Compound; Space group; observed; Theory; Remark; Enthalpy of formation [eV atom⁻¹]
CdCl2-type CoCl2; R-3m; formation enthalpy -325.4 kJ/mol (298 K); RPBE; it relaxed far from the starting structure; -0.6
NaTl-type InLi; -; -; r2SCAN+rVV10; -; -0.3